Compound; Space group; System; Theory; Average outward movement of the atoms coordinating the defect site [Å]; max. displacement of host atoms [Å]
MnPtSb (manganese platinum antimonide); No. 216; neutral V_Pt, 24 atoms/cell; DFT (PBE); -0.114; 0.117
TiRuIr2O8 (titanium ruthenium iridium oxide); No. 35; neutral Ti_Ir (site 2 of 2), 24 atoms/cell; DFT (PBE); -0.019; 0.061
InAl5N6 (indium aluminum nitride); No. 8; neutral V_N (site 3 of 6), 36 atoms/cell; DFT (r2SCAN); 0.024; 0.143
WMo2Ge6 (tungsten molybdenum germanide); No. 21; neutral Mo_Ge (next to 5 Ge, 2 Mo and 3 W), 36 atoms/cell; DFT (PBE); -0.033; 0.077
NiCo3Si8 (nickel cobalt silicide); No. 65; neutral V_Si (next to 4 Co), 24 atoms/cell; DFT (PBEsol); -0.010; 0.014
Ba2ZrSnO6 (barium zirconium tin oxide); No. 123; neutral V_O (next to 2 Sn), 30 atoms/cell; DFT (r2SCAN); -0.165; 0.337
rhombohedral perovskite BiAlO₃; -; neutral Al-on-Bi antisite, supercell of 40 atoms; DFT (PBEsol); -0.252; 0.434
PbCdTe2; R-3m; neutral Cd vacancy, 28-atom cell; DFT (PBEsol); 0.044; 0.077